Computed values

Within DFT (r2SCAN), an O vacancy near the interface of nitrided SiO2 on 4H-SiC(11-20) (2.6 Å into the amorphous SiO2 from interface 1, at a site bonded to 2 Si, Fermi level at the VBM of 4H-SiC, against O2 molecules) (remark: one site in one model; its rebonding leaves an atom further out short of a bond; not converged with the cell's size; not checked against measurements) is found to have an E_f (q = +2) of 6.61 eV.

interstitial H near the interface of SiO2 on Si(111) (9.0 Å into the Si from interface 2, bonded to 2 Si at charge +1, bonded to 1 Si at charge -1, Fermi level at the VBM of Si, against H2 molecules) was studied in DFT (r2SCAN) (remark: one site in one model; not checked against measurements), where its E_f (q = +1) equals 1.05 eV, its E_f (q = 0) equals 1.65 eV and its E_f (q = -1) equals 2.22 eV.

interstitial F in amorphous Ga-Zn-O with an Ga/Zn atomic ratio of 1/1 (site where it relaxes to a fluoride ion in charge state -1, F coordinated to two Zn atoms at 1.94 and 1.99 Å, EF at the CBM, relative to ½F₂) was studied in hybrid DFT (HSE06) (remark: a learned potential made the glass; not checked against measurements; one site in one model; includes a lasting rearrangement of the glass), where its E_f (q = -1) equals -3.72 eV.

Within HISS, interstitial F in amorphous Ga-Zn-O with an Ga/Zn atomic ratio of 2/1 (mean over sites, Fermi level at the conduction band minimum, against ½F₂) (remark: a learned potential made the glass; not checked against measurements) is found to have an E_f (q = -1) of -4.18 eV.